First-principles data

MoCl5 adsorbed on a full inhibitor layer of acetic acid (bound by AcOH + OH* → C2H3O2* + H2O; 3.4 per nm²) on amorphous SiO2 with 4.1 OH per nm² (1.45 nm² cell, gas at 10 Pa) was studied in transition-state theory on r2SCAN+rVV10 (remark: not checked against measurements; one patch of a glass that a learned potential made; the slab has a lower form; with estimated vibrations), where its log10 of the fractional coverage of physisorbed or chemisorbed intact molecules in equilibrium with the gas at 400 °C, not counting reactions equals -5.1.
MoCl5 adsorbed on a full inhibitor layer of acetic acid (bound by AcOH → C2H3O2* + ½ H2; 7.6 per nm²) on clean ruthenium (0001) surface (1.57 nm² cell, gas at 10 Pa) was studied in transition-state theory on rev-vdW-DF2//r2SCAN+rVV10 (remark: not checked against measurements; each molecule is taken to wait as the bound ion; the adsorbed precursor is ionized, so this holds only at about one per cell; with estimated vibrations), where its log10 of the fractional coverage of physisorbed or chemisorbed intact molecules in equilibrium with the gas at 400 °C, not counting reactions equals -3.7.
Within transition-state theory on rev-vdW-DF2//r2SCAN+rVV10, (cyclopentadienyl)tris(dimethylamido)hafnium adsorbed on a full inhibitor layer of aniline (bound by aniline → C6H6N* + ½ H2; 5.4 per nm²) on clean copper (111) surface (1.48 nm² cell, gas at 10 Pa) (remark: not checked against measurements; with estimated vibrations) is found to have a log10 of the fractional coverage of physisorbed or chemisorbed intact molecules in equilibrium with the gas at 250 °C, not counting reactions of -11.0.
Within transition-state theory on r2SCAN+rVV10, tricarbonyl(trimethylenemethane)ruthenium adsorbed on a full inhibitor layer of HCOOH (bound by HCOOH → CHO2* + ½ H2; 5.6 per nm²) on bare TiN(100) surface (1.78 nm² cell, gas at 10 Pa) (remark: not checked against measurements; with estimated vibrations) is found to have a log10 of the fractional coverage of physisorbed or chemisorbed intact molecules in equilibrium with the gas at 250 °C, not counting reactions of -9.0.
MoCl5 adsorbed on a full inhibitor layer of trimethoxy(propyl)silane (bound by Si(nPr)(OMe)3 → SiC5H13O2* + CH2O* + ½ H2; 2.0 per nm²) on clean tungsten (110) surface (1.48 nm² cell, gas at 10 Pa) was studied in transition-state theory on optB88-vdW//r2SCAN+rVV10 (remark: not checked against measurements; the reference layer relaxed to a lower form; with estimated vibrations), where its log10 of the fractional coverage of physisorbed or chemisorbed intact molecules in equilibrium with the gas at 400 °C, not counting reactions equals 0.0.
MoO2Cl2 adsorbed on a full inhibitor layer of butylamine (bound by BuNH2 + OH* → C4H10N* + H2O; 3.6 per nm²), less one molecule per cell, on amorphous Al2O3 with 7.2 OH per nm² (1.11 nm² cell, gas at 10 Pa) was studied in transition-state theory on r2SCAN+rVV10 (remark: not checked against measurements; one patch of a glass that a learned potential made; the slab has a lower form; with estimated vibrations), where its log10 of the fractional coverage of physisorbed or chemisorbed intact molecules in equilibrium with the gas at 400 °C, not counting reactions equals -3.7.
Tricarbonyl(cycloheptatriene)molybdenum adsorbed on a full inhibitor layer of (dimethylamino)trimethylsilane (bound by SiMe3(NMe2) → SiC5H14N* + ½ H2; 2.0 per nm²) on clean molybdenum (110) surface (1.54 nm² cell, gas at 10 Pa) was studied in transition-state theory on optB88-vdW//r2SCAN+rVV10 (remark: not checked against measurements; it binds more strongly between the inhibitors; with estimated vibrations), where its log10 of the fractional coverage of physisorbed or chemisorbed intact molecules in equilibrium with the gas at 250 °C, not counting reactions equals -7.8.
HfCl4 adsorbed on amorphous Si3N4 with 4.3 F and 4.3 NH per nm² (1.16 nm² cell, gas at 10 Pa) was studied in transition-state theory on HSE06-D3(BJ)//r2SCAN+rVV10 (remark: not checked against measurements; one patch of a glass that a learned potential made; the slab has a lower form), where its log10 of the fractional coverage of physisorbed or chemisorbed intact molecules in equilibrium with the gas at 250 °C, not counting reactions equals -2.6.
Tetrakis(ethylmethylamido)hafnium adsorbed on a full inhibitor layer of acetic acid (bound by AcOH + OH* → C2H3O2* + H2O; 6.7 per nm²), less one molecule per cell, on OH-terminated amorphous HfO2 (6.7 OH nm⁻²) (1.19 nm² cell, gas at 10 Pa) was studied in transition-state theory on ωB97M-V//r2SCAN+rVV10 (remark: not checked against measurements; crowded by its periodic images; one patch of a glass that a learned potential made; with estimated vibrations), where its log10 of the fractional coverage of physisorbed or chemisorbed intact molecules in equilibrium with the gas at 250 °C, not counting reactions equals -9.2.